Calculated properties

* MoIrCo3Ni3 (P-4m2), neutral missing molybdenum atom, 32-atom supercell, referenced to the pure elements: rVV10 (remark: doubtful: it includes the strain energy of another functional's geometry) formation energy E_f 1.28 eV
* TaNi6Cu5 (P2/m), (001) facet, 12.2 Å thick film: r2SCAN meta-GGA surface energy γ 1.84 J/m2
* RuCo2NiAl4 (P4/mmm), neutral missing ruthenium atom, cell size N_atoms = 32: r2SCAN meta-GGA density of states within about 0.4 eV of the Fermi energy 0.479 states/eV per atom
* La3Bi2Te (Immm): DFT (PBEsol) calculated energy band gap 0.00 eV
* Fe2NiSn3 (Cmmm): HSE06 hybrid DFT (remark: doubtful: the cell isn't fully relaxed) V/N 18.5 A^3/atom
* Sc5Co2 (C2/c), (001) surface, 9.5 Å film: BEEF-vdW (remark: doubtful: it includes the strain energy of another functional's geometry) surface energy γ 1.40 J/m2
* SrMg5SeS5 (P1): DFT-LDA (remark: doubtful: it includes the strain energy of another functional's geometry) alloy formation enthalpy from the C2/m parent compounds SrMg5Se6 and SrMg5S6 6.139 meV/atom
* Na2LiIrCl6 (R3), lead dopant on a sodium site (site 1 of 2), substituted fraction x = 1/8: DFT (PBEsol) M_tot per cell 1 Bohr magnetons, max. atomic spin moment ms 0.152 Bohr magnetons
* SrHfPd2 (P4/mmm), (110) facet, 4.8 Å thick film: MACE-MPA-0 (machine-learned potential) surface energy γ 0.77 J/m2
* Sr4As2Te (I41/amd), tin dopant on an arsenic site, substituted fraction x = 1/8: r2SCAN meta-GGA unit-cell edge length a 9.262 Å, lattice parameter c 13.79 Å, avg. dopant–NN distance (6 neighbors) 3.291 Å, atomic volume change ΔΩ/Ω0 1.394 %
* 1T'-WTe2 (P21/m): optPBE-vdW calculated energy band gap 0.00 eV; vs experiment: WTe2 (1T', 6-layer polytype): band gap = 0.06 eV (quantum spin Hall monolayer on bilayer graphene/6H-SiC, scanning tunneling spectroscopy)
* ordered Hf0.5Zr0.5Sb0.5As0.5 (P-3m1), phosphorus dopant on an arsenic site (next to 6 Zr), substituted fraction x = 1/8: r2SCAN+SOC density of states within about 0.4 eV of the Fermi energy 0.286 states/eV per atom
* ordered NaBr0.2I0.8 (I4/mmm): DFT (PBEsol) E_form -1.46 eV per atom
* Co2PdNi (I-4m2), (100) facet, 5.4 Å thick film: BLYP density of states within about 0.2 eV of the Fermi energy 1.470 states/eV per atom, degree of spin polarisation around EF -81.34 %, max. atomic spin moment ms 1.946 Bohr magnetons
* BeCd3S2Te2 (R3m), neutral missing beryllium atom, cell size N_atoms = 32: r2SCAN meta-GGA maximum displacement of a host atom from its unrelaxed position 0.154 Å
* VOF2 (Imm2): MACE-MPA-0+D3(BJ) (machine-learned potential) (remark: doubtful: it relaxed to a cell whose proportions differ from the given one's by over 8%) V/N 13.6 A^3/atom